Simulation summary

Formula & Space group & Case & Method & Remark & Result \\
\hline
Nb2Pd & I4/mcm & (100) surface, 12.6 Å film & BEEF-vdW & - & DOS near E$_{F}$ (about ±0.2 eV) 1.117 states/eV per atom \\
tetragonal VMoRu(101) slab & P4/nmm, #129 & 11.5 Å thick film & HSE06 & - & DOS near E$_{F}$ (about ±0.2 eV) 0.603 states/eV per atom \\
AuAg$_{6}$Zn$_{2}$ & - & slab model of the (110) surface, ca. 11 Å thick, in the ordered crystal's own setting, outermost Ag sites occupied by Cu & r2SCAN & - & DOS near E$_{F}$ (about ±0.2 eV) 0.255 states/eV per atom \\
trigonal Ir$_{3}$Si$_{2}$(11-20) slab & P-3m1, #164 & 7.9 Å thick film & LDA & - & DOS near E$_{F}$ (about ±0.2 eV) 0.593 states/eV per atom \\
tetragonal ordered Hf$_{1.5}$Ti$_{0.5}$Pd(110) slab & P4mm, #99 & 4.6 Å thick film & r²SCAN+SOC & - & DOS near E$_{F}$ (about ±0.2 eV) 1.049 states/eV per atom \\
hexagonal TaCo(10-10) slab & P6$_{3}$/mmc, #194 & 4.3 Å thick film & mBEEF & - & DOS near E$_{F}$ (about ±0.2 eV) 0.996 states/eV per atom; degree of spin polarisation around E$_{F}$ -32.24 %; maximum local spin moment 1.690 μ_B \\
triclinic Au$_{6}$Cu$_{3}$Ga$_{2}$(100) slab & P-1, #2 & 4.6 Å thick film & HSE06 & doubtful & DOS near E$_{F}$ (about ±0.2 eV) 0.241 states/eV per atom \\
monoclinic TaNi$_{5}$(100) slab & C2/m, #12 & 11.4 Å thick film & HSE12s & - & DOS near E$_{F}$ (about ±0.2 eV) 0.382 states/eV per atom \\
hexagonal WNi$_{3}$(0001) slab & P6$_{3}$/mmc, #194 & 4.2 Å thick film & r2SCAN & - & DOS near E$_{F}$ (about ±0.2 eV) 0.681 states/eV per atom \\
Sc2RuSn & P4/mmm & (110) surface, 6.8 Å film & HSE03 & doubtful & DOS near E$_{F}$ (about ±0.2 eV) 0.571 states/eV per atom \\
orthorhombic VCr$_{3}$(110) slab & Cmcm, #63 & 9.3 Å thick film & PBEsol & - & DOS near E$_{F}$ (about ±0.2 eV) 0.816 states/eV per atom \\
trigonal LaScNi$_{2}$Sn$_{2}$ & P-3m1, #164 & - & HSE06 & - & DOS near E$_{F}$ (about ±0.2 eV) 0.322 states/eV per atom \\